First-principles data

According to r2SCAN+rVV10, wurtzite AlN with 33.3% Lu on the cation sublattice (uniform switching path through layered-hexagonal, (0001) film, ε_biax = 0%, one quasirandom Al32Lu16N48 cell) has a mean displacement of the anion sublattice relative to the cation sublattice of 1.101 Å and an effective anion charge averaged over the switching path of -3.00 e.
According to RPBE//rev-vdW-DF2, the reaction H2* + Cl* → HCl* + H* on Si-terminated ZrSi2(021) (axes c < a < b) has a reaction barrier referenced to the separately adsorbed reactants of 1.27 eV.
According to r2SCAN, an O atom (bonded to 1 Ga and 2 Zn; 3.30 Å from the defect) at interstitial H (charge -1; as a hydroxyl; nearest metals Zn at 2.2 Å, Zn at 2.4 Å, Zn at 2.4 Å, Ga at 2.6 Å and In at 2.9 Å) in non-crystalline In–Ga–Zn oxide with [In]:[Ga]:[Zn] = 1:1:4 (remark: not checked against measurements; a learned potential made the glass; it may ionize in a larger cell; metals trap two of the electrons, and in HSE06 such forms are almost never as stable as charge +1; without the cell's charged background, about 0.2 eV higher per unit of positive charge; with the core hole its sign may differ) has an initial-state O 1s core-level binding energy shift relative to the O average in the defect-free film of -0.56 eV and an O 1s binding energy shift without final-state effects, relative to the same atom in the absence of the defect of -0.11 eV.
According to DD-r2SCAN + one-dimensional multiphonon theory with HSE06 coupling, a Ru interstitial in baddeleyite-type HfO2 (total magnetization (μB): 1 for q = -1, 0 for q = -2) (remark: one charge is never the lowest (negative U); such values missed their lab check badly, and real capture can be far faster) has a direct non-radiative multiphonon capture cross-section for electrons at 300 K, defect initially in charge state -1 of 3.1e-18 cm².
At the ωB97M-V//ωB97X-D3(BJ) level, the gas-phase dissociative electron attachment e⁻ + Ta(NtBu)(NMe2) → Ta(NMe2)⁻ + NtBu (remark: not checked against measurements) shows a reaction threshold energy from thermochemistry at 0 K of 5.61 eV.
According to r2SCAN on HSE06 geometries, a P dopant on an Al site in alpha-Al2O3 (R-3c, #167) (charge +1, spin 1/2, about C3 symmetry, nucleus: Al with 6 O at 1.84 to 1.96 Å, 3.17 Å from the atom with the most spin, mean of 3 alike) (remark: this charge is never the stable one) has an aluminum-27 nuclear quadrupole coupling eQV_zz/h of 4.26 MHz and a Voronoi spin population of the atom of 0.002 electrons.
At the scalar-relativistic CCSD(T) level, an isolated pair of neutral Cl and Ir atoms (lowest electronic state found, classical scattering by the repulsive part of the potential, by centre-of-mass energy) (remark: not checked against measurements) shows an elastic momentum-transfer cross section Q_m at 100 eV of 4.02 Å², an elastic momentum-transfer cross section Q_m at 300 eV of 2.59 Å², an elastic momentum-transfer cross section Q_m at 1000 eV of 1.41 Å² and an elastic momentum-transfer cross section Q_m at 3000 eV of 0.727 Å².
According to r2SCAN, a Ga atom (bonded to 4 O; 3.52 Å from the defect) at an O vacancy holding two H (charge +2; as one H on metal and a hydroxyl; the missing O was bonded to 3 In and 1 Zn; nearest metals In at 1.8 Å, Zn at 2.0 Å, In at 2.4 Å, In at 2.6 Å and Ga at 3.5 Å) in amorphous InGaZnO4 (remark: not checked against measurements; a learned potential made the glass; includes a lasting rearrangement of the glass; without the cell's charged background, about 0.2 eV higher per unit of positive charge; with the core hole its sign may differ) has an initial-state Ga 1s core-level binding energy shift relative to the Ga average in the defect-free film of 0.04 eV and a Ga 1s binding energy shift without final-state effects, relative to the same atom in the absence of the defect of 0.10 eV.
At the r2SCAN+rVV10 level, Y-doped polar orthorhombic ZrO2 (Pca2₁) with Y on 6.25% of cation sites and charge-compensating vacancies on 1.56% of O sites ((111) film, +2% biaxial strain, Zr30Y2O63 SQS cell, single domain, axis 1 = long axis, axis 3 ∥ P (fluorite reference)) (remark: not checked against measurements) shows a piezoelectric tensor component e33 of -1.44 C/m², a piezoelectric tensor component e31 of -2.14 C/m², a piezoelectric tensor component e32 of -2.08 C/m², a piezoelectric tensor component e15 of -0.30 C/m² and a piezoelectric tensor component e24 of 0.77 C/m².
At the LAK + defect scattering theory level, a Cu dopant on an Al site in Al3Ni2 (P-3m1, #164) (2d Wyckoff site of Al) (remark: not checked against measurements) shows an isotropic average of the dilute-limit defect resistivity per at.% of 5.99 μΩ cm per at.%.
According to one-shot HSE06 on r2SCAN+rVV10 orbitals and geometries, an unsupported (110) slab of rutile GeO2 (space group P42/mnm) containing 4 cation layers (2×1 supercell, 2 H2O adsorbed on each surface per 36 Å² cell) (remark: this method missed its lab check; sensitive to the arrangement of H; the k-mesh can miss a band edge) has an E_vac − E_VBM(bulk) averaged over both surfaces of 7.89 eV.
According to r2SCAN-D4//ωB97X-D3(BJ), the gas-phase dissociative electron attachment e⁻ + Ru(allyl)Br(CO)2 → Ru(allyl)(CO)2⁻ + Br (remark: not checked against measurements) has a reaction threshold energy from thermochemistry at 0 K of 0.94 eV.
According to ωB97M-V//r2SCAN+rVV10, the reaction O-H* + Ru(acac)2(CO)2 → O-Ru(acac)(CO)2* + Hacac (Ru(acac)2(CO)2 = bis(acetylacetonato)dicarbonylruthenium) at a full inhibitor layer of (dimethylamino)trimethylsilane (bound by SiMe3(NMe2) + H* → SiC3H9* + C2H7N; 2.8 per nm²), less one molecule per cell, on a-SiO2 with a surface OH coverage of 4.1 per nm² (cell footprint 1.45 nm²) (remark: not checked against measurements; one patch of a glass that a learned potential made; the slab has a lower form; the top may be a constrained point on the way into the layer) has a transition-state level, with the zero of energy at the separated reactants of 0.58 eV and an inhibitor-induced shift in transition-state energy (inhibited minus uninhibited surface, each at its best site) of 0.81 eV.
At the r2SCAN level, a Zn atom (bonded to 4 O; 2.68 Å from the defect) (the higher in shift of 2 such) at interstitial H (charge +1; as a hydroxyl; nearest metals Zn at 2.5 Å, Zn at 2.5 Å, Zn at 2.5 Å, Zn at 2.6 Å and Zn at 2.7 Å) in a-In-Zn-O (cation ratio In:Zn = 1:3) (remark: not checked against measurements; a learned potential made the glass; without the cell's charged background, about 0.2 eV higher per unit of positive charge; with the core hole its sign may differ) shows an initial-state Zn 1s core-level binding energy shift relative to the Zn average in the defect-free film of 0.43 eV and a Zn 1s binding energy shift without final-state effects, relative to the same atom in the absence of the defect of 0.09 eV.
At the r2SCAN level, an In atom (neighbours O at 2.04, 2.09, 2.13, 2.19 and 2.37 Å; nearest metal In at 3.24 Å; 2.88 Å from the defect) at interstitial H (charge +1; as a hydroxyl; nearest metals In at 2.5 Å, In at 2.7 Å, In at 2.7 Å, In at 2.9 Å and In at 3.2 Å) in a-In-Ga-O (cation ratio In:Ga = 3:1) (remark: not checked against measurements; a learned potential made the glass; without the cell's charged background, about 0.2 eV higher per unit of positive charge; with the core hole its sign may differ) shows an initial-state In 1s core-level binding energy shift relative to the In average in the defect-free film of 0.33 eV and an In 1s binding energy shift without final-state effects, relative to the same atom in the absence of the defect of 0.38 eV.
According to harmonic transition-state theory on RPBE//rev-vdW-DF2, the reaction Hacac* → acac* + H* on Ir(111) (Hacac: acetylacetone (enol), acac: acetylacetonate) (remark: the reactant is unbound in this method, so this means little) has a log10 k_fwd (s⁻¹) at 200 °C of 8.8, a log10 k_fwd (s⁻¹) at 300 °C of 9.6 and a log10 k_fwd (s⁻¹) at 400 °C of 10.1.